Calculated properties

Calculations on the neutral V<sub>Si</sub> defect (site 3 of 3) in Ir<sub>3</sub>La<sub>2</sub>Si<sub>4</sub>Ti [#115] (30-atom supercell) with SOGGA yield a DOS within ~0.4 eV of E<sub>F</sub> of 0.710 states/eV per atom.

Calculations on the neutral V<sub>Ge</sub> defect (5-fold site) in Ge<sub>3</sub>Mg<sub>4</sub>SnSr<sub>2</sub> [#115] (30-atom supercell) with rev-vdW-DF2 yield a DOS within ~0.4 eV of E<sub>F</sub> of 0.245 states/eV per atom.

With GGA-PBEsol, we obtain for LaRhSi3 [I4mm] a DOS within ~0.4 eV of E<sub>F</sub> of 0.334 states/eV per atom.

Calculations on the Sn<sub>Ga</sub> defect in CoGaNbRh [#119] (Sn doping level: 20%) with AM05 yield a DOS within ~0.4 eV of E<sub>F</sub> of 0.660 states/eV per atom.

Calculations on the neutral V<sub>Ge</sub> defect (5-fold site) in BaGe<sub>3</sub>Mg<sub>4</sub> [#123] (32-atom supercell) with optB86b-vdW yield a DOS within ~0.4 eV of E<sub>F</sub> of 0.202 states/eV per atom.

Calculations on Ni substituting for Au (6-fold site) in YAu5 [F-43m] (5% Ni) with GGA-PBEsol yield a DOS within ~0.4 eV of E<sub>F</sub> of 0.477 states/eV per atom.

Calculations on the Mo<sub>Nb</sub> defect (site 3 of 4) in IrNb<sub>4</sub>Pd<sub>3</sub>Si<sub>4</sub> [#6] (1/8 substitution) with HSE yield a DOS within ~0.4 eV of E<sub>F</sub> of 0.357 states/eV per atom.

Calculations on a neutral Ag vacancy in Sc5Co2Ag [Fmmm] (32-atom cell) with HSE yield a DOS within ~0.4 eV of E<sub>F</sub> of 0.729 states/eV per atom.

With vdW-DF-C09, we obtain for the neutral Cu<sub>Pt</sub> defect (site 2 of 3) in Cu<sub>6</sub>Pt<sub>5</sub>Zn [#71] (36-atom supercell) (remark: doubtful: the average over energy may be far from the value at the Fermi level itself, and can even change the other way) a DOS within ~0.4 eV of E<sub>F</sub> of 0.563 states/eV per atom.

With HSE, we obtain for the S<sub>Se</sub> defect in BiSc<sub>4</sub>SeTe<sub>2</sub> [#10] (1/4 substitution) a DOS within ~0.4 eV of E<sub>F</sub> of 0.323 states/eV per atom.

With r2SCAN+SOC, we obtain for the Zr<sub>Hf</sub> defect in Hf<sub>2</sub>Si<sub>4</sub>Ti<sub>3</sub> [#14] (1/8 substitution) a DOS within ~0.4 eV of E<sub>F</sub> of 0.559 states/eV per atom.

Calculations on the neutral V<sub>Pt</sub> defect (site 5 of 5) in AgAl<sub>7</sub>Pt<sub>5</sub>Ru<sub>2</sub> [#8] (45-atom supercell) with MS1 yield a DOS within ~0.4 eV of E<sub>F</sub> of 0.458 states/eV per atom.

Calculations on vanadium substituting for Ta in NiTa [#129] (1/16 substitution) with r²SCAN yield a DOS within ~0.4 eV of E<sub>F</sub> of 0.527 states/eV per atom.

With HISS, we obtain for Pd4NiPt4 [I4/mmm] a DOS within ~0.4 eV of E<sub>F</sub> of 0.404 states/eV per atom, a spin polarization ratio near the Fermi energy of -49.60 % and a maximum atom-resolved spin moment of 1.510 μB.

With SCAN, we obtain for the neutral Mg<sub>Al</sub> defect in AlMg<sub>6</sub>Zn [#12] (32-atom supercell) a DOS within ~0.4 eV of E<sub>F</sub> of 0.381 states/eV per atom.

Calculations on the Li<sub>Mg</sub> defect (8-fold site) in Au<sub>3</sub>Mg<sub>5</sub> [#193] (1/20 substitution) with LDA (remark: doubtful) yield a DOS within ~0.4 eV of E<sub>F</sub> of 0.312 states/eV per atom.